HSE06 on r2SCAN geometries gives an O atom (of a hydroxyl; neighbours Zn at 2.04 Å (which has 4 O), In at 2.10 Å (4 O); H at 0.992 Å; 0.99 Å from the defect) at interstitial H (charge -1; as a hydroxyl; nearest metals Zn at 2.6 Å, Ga at 2.7 Å, In at 2.7 Å, Zn at 2.8 Å and Ga at 2.8 Å) in amorphous InGaZnO4 (remark: such values missed their lab check; a learned potential made the glass; metals trap two of the electrons, and in HSE06 such forms are almost never as stable as charge +1) a ¹⁷O QCC (C_Q) of 6.57 MHz and an EFG asymmetry parameter η of 0.56.